Crystal	Method	Remark	Result
amorphous Co70P18B12	r2SCAN meta-GGA	a learned potential made the glass	harmonic heat capacity (100 K) 0.226 J/(g K); harmonic heat capacity (150 K) 0.325 J/(g K); harmonic heat capacity (200 K) 0.386 J/(g K); harmonic heat capacity (250 K) 0.424 J/(g K); harmonic heat capacity (300 K) 0.448 J/(g K); harmonic heat capacity (400 K) 0.476 J/(g K)
amorphous Mo50Ni50	r2SCAN meta-GGA	a learned potential made the glass; some cells are partly ordered	harmonic heat capacity (100 K) 0.193 J/(g K); harmonic heat capacity (150 K) 0.250 J/(g K); harmonic heat capacity (200 K) 0.278 J/(g K); harmonic heat capacity (250 K) 0.293 J/(g K); harmonic heat capacity (300 K) 0.301 J/(g K); harmonic heat capacity (400 K) 0.310 J/(g K)
amorphous tantalum titanium germanium hafnium oxide (Ti/(Ta+Ti+Ge+Hf) = 0.21, Ge/(Ta+Ti+Ge+Hf) = 0.2, Hf/(Ta+Ti+Ge+Hf) = 0.07)	r2SCAN+rVV10	a learned potential made the glass	harmonic heat capacity (100 K) 0.148 J/(g K); harmonic heat capacity (150 K) 0.220 J/(g K); harmonic heat capacity (200 K) 0.277 J/(g K); harmonic heat capacity (250 K) 0.320 J/(g K); harmonic heat capacity (300 K) 0.353 J/(g K); harmonic heat capacity (400 K) 0.397 J/(g K)
amorphous Ga–Ge–As–Se (12 at.% Ga, 11 at.% Ge, 28 at.% As and 49 at.% Se)	r2SCAN+rVV10	a learned potential made the glass	harmonic heat capacity (500 K) 0.321 J/(g K); harmonic heat capacity (600 K) 0.323 J/(g K)
amorphous Si92O8 at 2.261 g/cm³	r2SCAN+rVV10	a learned potential made the glass	harmonic heat capacity (500 K) 0.838 J/(g K); harmonic heat capacity (600 K) 0.861 J/(g K)
amorphous silicon lanthanum titanium oxide (La/(Si+La+Ti) = 0.19, Ti/(Si+La+Ti) = 0.14)	r2SCAN+rVV10	a learned potential made the glass	harmonic heat capacity (500 K) 0.724 J/(g K); harmonic heat capacity (600 K) 0.764 J/(g K)
amorphous Si68Ca32 oxynitride with 54% N	r2SCAN+rVV10	a learned potential made the glass	harmonic heat capacity (500 K) 0.909 J/(g K); harmonic heat capacity (600 K) 0.963 J/(g K)
amorphous Ge–As–Sb–Se (31 at.% Ge, 11 at.% As, 16 at.% Sb and 42 at.% Se)	r2SCAN+rVV10	a learned potential made the glass	harmonic heat capacity (500 K) 0.294 J/(g K); harmonic heat capacity (600 K) 0.295 J/(g K)
amorphous Si50La40B10 oxide	r2SCAN+rVV10	a learned potential made the glass	harmonic heat capacity (500 K) 0.578 J/(g K); harmonic heat capacity (600 K) 0.607 J/(g K)
amorphous silicon boron phosphorus oxide (B/(Si+B+P) = 0.37, P/(Si+B+P) = 0.12)	r2SCAN+rVV10	a learned potential made the glass	harmonic heat capacity (500 K) 1.03 J/(g K); harmonic heat capacity (600 K) 1.11 J/(g K)
amorphous GeSe (atomic ratio Ge:Se = 30:70)	r2SCAN+rVV10	a learned potential made the glass	harmonic heat capacity (500 K) 0.316 J/(g K); harmonic heat capacity (600 K) 0.319 J/(g K)
amorphous SiCN (atomic ratio Si:C:N = 64:10:26, 2.445 g/cc)	r2SCAN+rVV10	a learned potential made the glass	harmonic heat capacity (500 K) 0.921 J/(g K); harmonic heat capacity (600 K) 0.966 J/(g K)
amorphous SiBAlON (27.8 at.% Si, 7.9 at.% B, 5.8 at.% Al, 23.4 at.% O and 35.1 at.% N)	r2SCAN+rVV10	a learned potential made the glass	harmonic heat capacity (500 K) 1.01 J/(g K); harmonic heat capacity (600 K) 1.08 J/(g K)
amorphous Fe–Co–B (76 at.% Fe, 8 at.% Co and 16 at.% B)	r2SCAN meta-GGA	a learned potential made the glass	harmonic heat capacity (500 K) 0.483 J/(g K); harmonic heat capacity (600 K) 0.491 J/(g K)
amorphous aluminum magnesium silicon oxide (Mg/(Al+Mg+Si) = 0.23, Si/(Al+Mg+Si) = 0.09)	r2SCAN+rVV10	a learned potential made the glass	harmonic heat capacity (100 K) 0.240 J/(g K); harmonic heat capacity (150 K) 0.418 J/(g K); harmonic heat capacity (200 K) 0.574 J/(g K); harmonic heat capacity (250 K) 0.701 J/(g K); harmonic heat capacity (300 K) 0.802 J/(g K); harmonic heat capacity (400 K) 0.940 J/(g K)
amorphous zirconium tantalum oxide (Ta/(Zr+Ta) = 0.22)	r2SCAN+rVV10	a learned potential made the glass	harmonic heat capacity (500 K) 0.478 J/(g K); harmonic heat capacity (600 K) 0.495 J/(g K)
amorphous Ta–Ti (51 at.% Ta and 49 at.% Ti)	r2SCAN meta-GGA	a learned potential made the glass; some cells are partly ordered	harmonic heat capacity (500 K) 0.211 J/(g K); harmonic heat capacity (600 K) 0.213 J/(g K)
amorphous Fe–Co–P (66 at.% Fe, 19 at.% Co and 15 at.% P)	r2SCAN meta-GGA	a learned potential made the glass	harmonic heat capacity (500 K) 0.457 J/(g K); harmonic heat capacity (600 K) 0.462 J/(g K)
amorphous Ge–Sb–Se (24 at.% Ge, 38 at.% Sb and 38 at.% Se)	r2SCAN+rVV10	a learned potential made the glass	harmonic heat capacity (100 K) 0.198 J/(g K); harmonic heat capacity (150 K) 0.230 J/(g K); harmonic heat capacity (200 K) 0.244 J/(g K); harmonic heat capacity (250 K) 0.251 J/(g K); harmonic heat capacity (300 K) 0.256 J/(g K); harmonic heat capacity (400 K) 0.260 J/(g K)
amorphous hafnium lutetium aluminum oxide (Lu/(Hf+Lu+Al) = 0.16, Al/(Hf+Lu+Al) = 0.11)	r2SCAN+rVV10	a learned potential made the glass	harmonic heat capacity (500 K) 0.334 J/(g K); harmonic heat capacity (600 K) 0.345 J/(g K)
amorphous Si–C–O (75 at.% Si, 17 at.% C and 8 at.% O, 2.451 g/cc)	r2SCAN+rVV10	a learned potential made the glass	harmonic heat capacity (500 K) 0.894 J/(g K); harmonic heat capacity (600 K) 0.929 J/(g K)
amorphous aluminum titanium hafnium oxide (Ti/(Al+Ti+Hf) = 0.29, Hf/(Al+Ti+Hf) = 0.14)	r2SCAN+rVV10	a learned potential made the glass	harmonic heat capacity (100 K) 0.181 J/(g K); harmonic heat capacity (150 K) 0.308 J/(g K); harmonic heat capacity (200 K) 0.416 J/(g K); harmonic heat capacity (250 K) 0.502 J/(g K); harmonic heat capacity (300 K) 0.569 J/(g K); harmonic heat capacity (400 K) 0.657 J/(g K)
amorphous zirconium aluminum oxide (Al/(Zr+Al) = 0.1)	r2SCAN+rVV10	a learned potential made the glass	harmonic heat capacity (500 K) 0.564 J/(g K); harmonic heat capacity (600 K) 0.583 J/(g K)
amorphous tantalum silicon hafnium oxide (Si/(Ta+Si+Hf) = 0.37, Hf/(Ta+Si+Hf) = 0.19)	r2SCAN+rVV10	a learned potential made the glass	harmonic heat capacity (500 K) 0.426 J/(g K); harmonic heat capacity (600 K) 0.445 J/(g K)
amorphous Co–Fe–B (55 at.% Co, 35 at.% Fe and 10 at.% B)	r2SCAN meta-GGA	a learned potential made the glass	harmonic heat capacity (500 K) 0.450 J/(g K); harmonic heat capacity (600 K) 0.456 J/(g K)
amorphous Ge25As10Se65	r2SCAN+rVV10	a learned potential made the glass	harmonic heat capacity (500 K) 0.317 J/(g K); harmonic heat capacity (600 K) 0.319 J/(g K)
amorphous Ga-In-Zn-O (cation ratio Ga:In:Zn = 50:43:7)	r2SCAN+rVV10	a learned potential made the glass	harmonic heat capacity (100 K) 0.186 J/(g K); harmonic heat capacity (150 K) 0.271 J/(g K); harmonic heat capacity (200 K) 0.336 J/(g K); harmonic heat capacity (250 K) 0.385 J/(g K); harmonic heat capacity (300 K) 0.421 J/(g K); harmonic heat capacity (400 K) 0.466 J/(g K)
amorphous aluminum titanium oxide (Ti/(Al+Ti) = 0.38)	r2SCAN+rVV10	a learned potential made the glass	harmonic heat capacity (100 K) 0.220 J/(g K); harmonic heat capacity (150 K) 0.386 J/(g K); harmonic heat capacity (200 K) 0.529 J/(g K); harmonic heat capacity (250 K) 0.643 J/(g K); harmonic heat capacity (300 K) 0.731 J/(g K); harmonic heat capacity (400 K) 0.850 J/(g K)
amorphous HfSrON (25.1 at.% Hf, 15.4 at.% Sr, 47.6 at.% O and 11.9 at.% N)	r2SCAN+rVV10	a learned potential made the glass	harmonic heat capacity (500 K) 0.336 J/(g K); harmonic heat capacity (600 K) 0.346 J/(g K)
amorphous zirconium titanium barium oxide (Ti/(Zr+Ti+Ba) = 0.4, Ba/(Zr+Ti+Ba) = 0.1)	r2SCAN+rVV10	a learned potential made the glass	harmonic heat capacity (500 K) 0.591 J/(g K); harmonic heat capacity (600 K) 0.611 J/(g K)
amorphous Co–Ni–Hf–Ta (49 at.% Co, 27 at.% Ni, 16 at.% Hf and 8 at.% Ta)	r2SCAN meta-GGA	a learned potential made the glass	harmonic heat capacity (100 K) 0.174 J/(g K); harmonic heat capacity (150 K) 0.222 J/(g K); harmonic heat capacity (200 K) 0.246 J/(g K); harmonic heat capacity (250 K) 0.258 J/(g K); harmonic heat capacity (300 K) 0.265 J/(g K); harmonic heat capacity (400 K) 0.273 J/(g K)
amorphous HfYSrON (28.5 at.% Hf, 4.3 at.% Y, 2.9 at.% Sr, 60.5 at.% O and 3.9 at.% N)	r2SCAN+rVV10	a learned potential made the glass	harmonic heat capacity (100 K) 0.125 J/(g K); harmonic heat capacity (150 K) 0.183 J/(g K); harmonic heat capacity (200 K) 0.227 J/(g K); harmonic heat capacity (250 K) 0.261 J/(g K); harmonic heat capacity (300 K) 0.285 J/(g K); harmonic heat capacity (400 K) 0.315 J/(g K)